compound, space group, method, result
Zn2Ga9Al, P4/mmm, r²SCAN, N_3d(EF) of Zn in states/(eV·Zn atom) 0.012; N_4s(EF) of Ga in states/(eV·Ga atom) 0.11; N_4p(EF) of Ga in states/(eV·Ga atom) 0.30; N_3p(EF) of Al in states/(eV·Al atom) 0.29
Cs2SnF6, "P-3m1, no. 164", r²SCAN, average Cs Bader charge 0.94 e; average Sn Bader charge 2.81 e; average F Bader charge -0.78 e
BaIrO4, "P-1, no. 2", r²SCAN, Vzz(Ba) 8.91 ×10²¹ V/m²; Ba-site field-gradient asymmetry parameter 0.07; size of the Ba NMR quadrupolar coupling CQ 50.8 MHz; highest nuclear quadrupole resonance frequency of barium 25.4 MHz
TiCr6Mn2, "C2/m, no. 12", r²SCAN, formation energy 0.0 eV/atom